Simulation summary

SiH4 adsorbed on hydroxylated wurtzite ZnO(0001), with 5.6 bridging OH per nm², coverage 0.92 per nm², intact by RPBE-D3//r2SCAN+rVV10 (remark: not checked against measurements; the slab has an unscreened polarization field; at best metastable, as a reacted form is lower in r2SCAN+rVV10; a bond of the surface opens) -> adsorption energy (negative if bound) -0.76 eV
monoclinic zirconium dioxide, Ge-on-Zr substitution, spin magnetic moments of 0 and 1 μB in charge states 0 and -1, respectively by r²SCAN (remark: one charge is never the lowest (negative U); the host also self-traps holes; such barriers missed their lab check, and real ones can be far lower) -> classical capture barrier from the configuration-coordinate curves (hole capture at charge -1) 0.91 eV
free-standing (100) slab of monoclinic (P21/c) Hf0.5Zr0.5O2 with 6 cation layers, Hf/Zr/Hf/Zr plane sequence, 2 O replaced per side per 27 Å² cell, with 2 F for every O removed by r2SCAN+rVV10 (remark: not checked against measurements) -> surface stress along the cell's 5.21 Å edge (positive if tensile) 5.33 N/m, surface stress perpendicular to the cell's 5.21 Å edge (positive if tensile) 2.05 N/m, magnitude of the shear surface stress along the cell's 5.21 Å edge 0.01 N/m
Al (space group Fm-3m), Cr on Al's site at the 1/2⟨110⟩ edge dislocation, Burgers vector 1/2⟨110⟩, line along ⟨112⟩, glide plane (111), one defect per 9.8 Å of line by GGA-PBEsol -> distance from Cr to its nearest atom (at the core) 2.58 Å, Löwdin charge of Cr (at the core) 0.44 e, Hirshfeld moment of Cr (at the core) 0.83 μB, distance of its best site from the core's centre 4.7 Å, excess Voronoi volume of its best site in the clean core -1.9 %
α-cristobalite SiO2(101) surface with 4.9 single silanol groups per nm², ordered monolayer of the silanetriol C11H26O4Si (O-H* + R-Si(OH)3 → O-Si(OH)2R* + H2O, R = 11-hydroxyundecyl) by rev-vdW-DF2 (remark: this kind of calculation missed its lab check; the silanes aren't cross-linked) -> packing density with the lowest energy per molecule (out of 2.45 and 4.9) 4.90 molecules/nm²
SiF3I* → SiF3* + I* on the Ni/Si-terminated NiSi(010) surface (lattice parameters b < a < c) by rev-vdW-DF2 (remark: not checked against measurements) -> reaction energy (each species adsorbed separately) -1.27 eV
the reaction Ti(N(CH3)2)4(g) + 3 Al(C2H5)3(g) → Al3Ti(s) + 4 CH3NCH2(g) + 9 C2H4(g) + 13/2 H2(g) by ωB97M(2) with measured sublimation enthalpies and rev-vdW-DF2's formation energy of the solid (remark: the same calculation in ωB97M-V missed its lab check) -> reaction enthalpy at 298 K 11.72 eV
an O vacancy near the interface of amorphous HfO2 on amorphous InGa3Zn2O8, 2.5 Å into the amorphous InGa3Zn2O8 from interface 1, at a site bonded to 2 Ga + 1 In by HSE (remark: one site in one model) -> net spin moment (charge state +2) 0.00 μB, shortest distance across the vacancy, Ga-In (charge state +2) 3.41 Å
F_O in amorphous In-Ga-Zn-O (In:Ga:Zn = 2:1:1), original O-site coordination: 1 Ga + 2 In at 1.87, 2.05 and 2.14 Å, respectively by r²SCAN (remark: a learned potential made the glass; not checked against measurements; one site in one model) -> reaction energy of filling the O vacancy (negative if favourable) (from ½F2, charge 0 when empty and +1 when filled, Fermi level at the conduction band minimum) -4.37 eV, reaction energy of filling the O vacancy (negative if favourable) (from ½F2, charge +2 when empty and +1 when filled, Fermi level at the conduction band minimum) -4.89 eV
an O vacancy with added F near the interface of SiO2 on the polar faces of 4H-SiC, 0.9 Å into the amorphous SiO2 from interface 1, the Si face, (0001), of 4H-SiC against SiO2 by r²SCAN (remark: one site in one model; not checked against measurements) -> passivation reaction energy (negative if exothermic) exchanging atoms with F2 molecules (Fermi level at mid-gap of 4H-SiC) -4.31 eV, passivation reaction energy (negative if exothermic) from HF, releasing 1/2 H2 (Fermi level at mid-gap of 4H-SiC) -1.50 eV
a shorted capacitor of polar (Pca21) Hf0.5Zr0.5O2 (111) between Ru(0001) electrodes, 6 cation planes thick, ordered alloy, hcp Ru strained to fit the film, abrupt single-domain model, polarization counted from cubic fluorite, polarized from bottom to top, with one O vacancy just under cation plane 6 from the bottom (by its place in the cubic fluorite), on a site that is threefold in the bulk, one per 45 Å², neutral cell, planes counted from the interface that the polarization points away from by r2SCAN+rVV10 (remark: not checked against measurements) -> mean cation Bader charge in cation plane 1 2.56 e, mean cation Bader charge in cation plane 2 2.67 e, mean cation Bader charge in cation plane 3 2.67 e, mean cation Bader charge in cation plane 4 2.67 e, mean cation Bader charge in cation plane 5 2.65 e, mean cation Bader charge in cation plane 6 2.40 e
EI fragmentation BF3(OH2) + e⁻ → [H2O]⁺ + BF3 + 2e⁻ (gas phase) by CCSD(T)//ωB97X-D3(BJ) (remark: not checked against measurements) -> thermochemical threshold energy at 0 K 12.83 eV
transfer of Mo2Cl10 from the crystal to the gas phase, crystalline molecular solid, P-1 symmetry, primitive-cell Z = 1 by rev-vdW-DF2 (remark: this method missed its lab check on differences between like compounds; probably too high, as the crystal has no thermal expansion or disorder; the crystal has an imaginary mode; the crystal's vibrations may need more k-points; the crystal's electronic state is unsure) -> sublimation entropy at 298 K and 1 bar 202 J/(mol K)
the gas-phase dissociation PH2(NEtMe) → PH(NEtMe) + H by B2GP-PLYP-D3(BJ)//ωB97X-D3(BJ) (remark: not checked against measurements) -> bond dissociation energy at 0 K 3.03 eV
interstitial K in amorphous AlN, charge state +1, averaged over cells by RPA on r2SCAN's orbitals (remark: not checked against measurements; a learned potential made the glass; a lower path may be missing; from 1 of 3 cells) -> change from r2SCAN in the barrier to migrate 10 Å from its lowest site -0.07 eV
C-doped monoclinic Hf0.5Zr0.5O2 (P21/c) with 12.5% of cation sites substituted, fully relaxed Hf14Zr14C4O64 supercell, one special quasi-random structure by r2SCAN+rVV10 -> mean Bader charge of C 2.39 e, mean Bader charge of Hf 2.71 e, mean Bader charge of Zr 2.67 e, mean Bader charge of O -1.33 e
wurtzite AlN with B on 4.17% of the cation sites and Lu on 4.17% of the cation sites, stress-free, one quasi-random Al44B2Lu2N48 cell, single domain by r2SCAN+rVV10 -> clamped-ion piezoelectric constant e33 -0.46 C/m², internal-strain part of the piezoelectric constant e33 1.97 C/m², clamped-ion elastic constant C33 469 GPa
the reaction HI* → H* + I* on Si-terminated MnP-type RhSi(011) (axes b < a < c) by harmonic transition-state theory on optB88-vdW//rev-vdW-DF2 (remark: the same calculation in rev-vdW-DF2 missed its lab check on barriers; the saddle is mainly another motion than the bond's breaking) -> log10 of the forward rate constant in s⁻¹ (200 °C) 11.1, log10 of the forward rate constant in s⁻¹ (300 °C) 11.5, log10 of the forward rate constant in s⁻¹ (400 °C) 11.7, log10 of the backward rate constant in s⁻¹ (300 °C, per site at unit coverages) 1.2, log10 of the reaction probability per collision from the gas (300 °C) -0.1
a Ge dangling bond (backed by two Ge and one O) near the interface of SiO2 on Ge(001), 0.6 Å into the Ge from interface 1, total charge +1, reaction: Ge-H + H on an anion → bare Ge + H2 by r²SCAN (remark: one path at one site in one model; not checked against measurements) -> energy of the initial state relative to the neutral dangling bond alone, H2 in the gas and a hole at the valence edge of Ge -0.78 eV
heavily Nb-doped In2O3 (Ia-3) with 3.12% substitution on the In sublattice (9.5×10²⁰ cm⁻³), periodic supercell, dopant charge state q = 0, site next to 6 O, undoped r2SCAN cell parameters, site point group 2, SOC not included by TASK on r2SCAN geometries (remark: not checked against measurements; another form is close in energy, and other methods may prefer it; its carriers are neither clearly free nor bound) -> mean energy of the lowest Nb d level in the conduction band (above the valence band edge) 4.21 eV, bottom of the lowest Nb d level in the conduction band (above the valence band edge) 4.12 eV, top of the lowest Nb d level in the conduction band (above the valence band edge) 4.25 eV, filling of the lowest Nb d level in the conduction band 6 %, share on Nb of the lowest Nb d level in the conduction band 66 %
otherwise H-covered Si(110), band of the Si-N stretch of NH2 bonded to Si (mixed with the motion of the slab's own bonds; one mode per cell) at the reacting site after the step NH3(g) → NH2* + H* (at two bonded surface atoms (bare Si and bare Si)), 1.3 nm² cell by GGA-PBEsol (remark: not checked against measurements; the product may have lower forms; rough, from few k-points) -> infrared intensity (per cell, summed over both in-plane directions) 52 km/mol
Ni2Al3 (space group P-3m1, #164), V_Al–O complex, lowest in energy of the symmetry-distinct Al sites, O–Al coordination number 3, one Ni atom shifted from Ni site to Al site by r2SCAN+rVV10 on rescaled r2SCAN geometries (remark: not checked against measurements; includes the vacancy's move to another kind of site) -> binding energy of interstitial O to the vacancy (positive if they attract, without zero-point energy) 0.77 eV, binding energy of interstitial O to the vacancy (positive if they attract, with zero-point energy from r2SCAN) 0.77 eV
clean (111) surface of copper, reaction HfCp(NMe2)3 → Hf(C5H5)(NMe2)2* + NMe2* (HfCp(NMe2)3 = (cyclopentadienyl)tris(dimethylamido)hafnium) at a full inhibitor layer of methanethiol (bound by MeSH → CH3S* + ½ H2; 6.1 per nm²), less one molecule per cell,, 1.48 nm² surface unit cell, gas-phase pressure of 10 Pa by transition-state theory on r2SCAN+rVV10 (remark: not checked against measurements; an unconfirmed saddle; the inhibitors move aside, over an unknown barrier; the product can fall back, so it assumes a further step that takes 1 s; with estimated vibrations) -> log10 of the net rate per site in s⁻¹, ignoring competing reactions (150 °C) -22.2, log10 of the net rate per site in s⁻¹, ignoring competing reactions (250 °C) -21.2, log10 of the net rate per site in s⁻¹, ignoring competing reactions (350 °C) -20.6
the gas-phase dissociative ionization e⁻ + GeH3Ph → GeH2Ph + H⁺ + 2 e⁻ by B2GP-PLYP-D3(BJ)//ωB97X-D3(BJ) (remark: not checked against measurements) -> thermochemical threshold energy at 0 K 17.05 eV
initially bare W(110), after adsorbing 14.2 F per nm², 0.85 nm² cell by r2SCAN+rVV10 -> mean Bader charge before the modification (surface W bonded to 2 F of the added atoms) -0.07 e, mean Bader charge after the modification (surface W bonded to 2 F of the added atoms) 0.52 e, mean length of the intact back bonds to W before the modification (surface W bonded to 2 F of the added atoms) 2.717 Å, mean length of the intact back bonds to W after the modification (surface W bonded to 2 F of the added atoms) 2.706 Å
monoclinic (P21/c) Hf0.5Zr0.5O2 with uncompensated vacancies on 1.56% of the O sites, clamped to the polar phase's (111) plane at +2% biaxial strain, in its own lowest orientation, one quasi-random Hf16Zr16O63 cell by LDA (remark: not checked against measurements) -> shortest edge of the pseudocubic cell 4.900 Å, middle edge of the pseudocubic cell 5.046 Å, longest edge of the pseudocubic cell 5.282 Å
gaseous GaO, name: gallium monoxide by ωB97X-D3(BJ) -> Hirshfeld charge on the Ga atom 0.43 e, Hirshfeld charge on the O atom -0.43 e, Hirshfeld spin population on the Ga atom 0.44, Hirshfeld spin population on the O atom 0.56
wurtzite gallium nitride (space group P63mc, #186), N–Al complex (N_{i}–Al_{Ga}), charge 0, spin 1/2, about C1 symmetry, nucleus: Ga with 4 N at 1.91 to 1.96 Å, 4.42 Å from the atom with the most spin by HSE (remark: the isotropic part lacks core polarization) -> principal ⁶⁹Ga hyperfine value (smallest in size) 10.9 MHz, principal ⁶⁹Ga hyperfine value (middle in size) 10.9 MHz, principal ⁶⁹Ga hyperfine value (largest in size) 14.9 MHz
N at the (11-21)[1-100] symmetric tilt grain boundary in hcp Ru, interstitial, 2.39 solute atoms per nm² by LAK + Landauer transport (remark: the same calculation in r2SCAN missed its lab check on pure metals' clean boundaries; may not be converged) -> specific resistance added to the clean boundary's 0.112 fΩ m², specific resistance 0.510 fΩ m², mean electron reflection probability 44.5 %, Landauer conductance per area 0.8722 ×10¹⁵ S/m²
gaseous IrMeCl3, name: trichloro(methyl)iridium by ωB97M-V//ωB97X-D3(BJ) (remark: not checked against measurements) -> vertical ionization energy 9.42 eV, adiabatic ionization energy 8.97 eV, vertical electron affinity 3.09 eV
polar orthorhombic (Pca21) HfO2, (111) film at +3% biaxial strain, uniform polarization reversal through the tetragonal structure by r2SCAN+rVV10 (remark: the tetragonal structure is no minimum here, so the path may pass by others) -> mean travel of the anions relative to the cations 0.494 Å, effective charge of an anion over its travel -1.92 e
low-density non-crystalline InGaZnO4 (mass density 4.75 g/cm³), O atom (neighbours Ga at 1.80 Å (which has 4 O), In at 2.16 Å (5 O), In at 2.25 Å (4 O); 3.26 Å from the defect) at an O vacancy (charge +1; the missing O was bonded to 1 In and 2 Zn; nearest metals In at 1.9 Å, Zn at 2.4 Å, Zn at 2.7 Å, Ga at 3.2 Å and Ga at 3.4 Å) by HSE06 on r2SCAN geometries (remark: a learned potential made the glass; this form is never the stable one in HSE06) -> net s spin on the atom (in its PAW sphere) 0.008 electrons, net p spin on the atom (in its PAW sphere) 0.056 electrons